DFT results

the gas-phase ion-pair formation e⁻ + SiCl2(CO) → SiCl2⁻ + CO⁺ + e⁻
functional: ωB97M-V//ωB97X-D3(BJ)
remark: not checked against measurements
Eth (thermochemical, 0 K): 13.19 eV

gas-phase ion-pair formation e⁻ + InEt(hmds) → In(hmds)⁻ + C2H5⁺ + e⁻, hmds: bis(trimethylsilyl)amido
functional: B2GP-PLYP-D3(BJ)//ωB97X-D3(BJ)
remark: not checked against measurements
Eth (thermochemical, 0 K): 8.22 eV

gas-phase dissociative electron attachment e⁻ + nPrCHO → CH2CHO⁻ + C2H5, parent molecule: butanal
functional: r2SCAN-D4//ωB97X-D3(BJ)
remark: not checked against measurements
Eth (thermochemical, 0 K): 1.37 eV

gas-phase EI fragmentation ReO₂Cl₃ + e⁻ → [ReOCl₃]⁺ + O + 2e⁻
functional: PBE0-D3(BJ)//ωB97X-D3(BJ)
remark: not checked against measurements
Eth (thermochemical, 0 K): 13.20 eV

YF⁻ + F dissociation channel of electron attachment to an isolated YF₂ molecule
functional: CCSD(T)//ωB97X-D3(BJ)
remark: not checked against measurements
Eth (thermochemical, 0 K): 5.93 eV

gas-phase dissociative electron attachment e⁻ + AlMe2(NCO) → AlMe2⁻ + NCO
functional: r2SCAN-D4//ωB97X-D3(BJ)
remark: not checked against measurements
Eth (thermochemical, 0 K): 4.56 eV

the gas-phase dissociative electron attachment e⁻ + SiCl2(C2H4) → SiCl(C2H4)⁻ + Cl
functional: ωB97M-V//ωB97X-D3(BJ)
remark: not checked against measurements
Eth (thermochemical, 0 K): 2.28 eV

gas-phase dissociative electron attachment e⁻ + Rh(acac)(chd) → Rh(acac)⁻ + chd, acac: acetylacetonato, chd: 1,3-cyclohexadiene
functional: B2GP-PLYP-D3(BJ)//ωB97X-D3(BJ)
remark: not checked against measurements; a ground state's spin is unsure
Eth (thermochemical, 0 K): 3.17 eV